{"compound": "tetragonal SrCa2BiP", "space_group": "P4/mmm, tetragonal", "method": "r²SCAN+rVV10", "pressure coefficient of the band gap dE_g/dP [meV/GPa]": 33.7, "theoretical volume deformation potential of the band gap aV [eV]": -1.30, "theoretical derivative of the smallest direct gap with respect to ln V [eV]": -1.30, "bulk modulus −V(∂P/∂V) [GPa]": 38.5}
{"compound": "triclinic Li6CuB4O10", "space_group": "P-1, triclinic", "method": "DFT (r2SCAN)", "pressure coefficient of the band gap dE_g/dP [meV/GPa]": 6.5, "theoretical volume deformation potential of the band gap aV [eV]": -0.35, "theoretical derivative of the smallest direct gap with respect to ln V [eV]": 1.16, "volume dependence of the magnetic moment, ∂ln m/∂ln V": 0.06, "bulk modulus −V(∂P/∂V) [GPa]": 53.6}
{"compound": "Ca(H2PO4)2·H2O", "space_group": "P-1", "method": "r²SCAN+rVV10", "pressure coefficient of the band gap dE_g/dP [meV/GPa]": 43.2, "theoretical volume deformation potential of the band gap aV [eV]": -1.88, "theoretical derivative of the smallest direct gap with respect to ln V [eV]": -1.63, "bulk modulus −V(∂P/∂V) [GPa]": 43.4}
{"compound": "orthorhombic Sr2MnGaO5", "space_group": "Ima2, orthorhombic", "method": "r²SCAN+U", "pressure coefficient of the band gap dE_g/dP [meV/GPa]": 20.5, "theoretical volume deformation potential of the band gap aV [eV]": -2.59, "theoretical derivative of the smallest direct gap with respect to ln V [eV]": -6.30, "volume dependence of the magnetic moment, ∂ln m/∂ln V": 0.25, "bulk modulus −V(∂P/∂V) [GPa]": 126}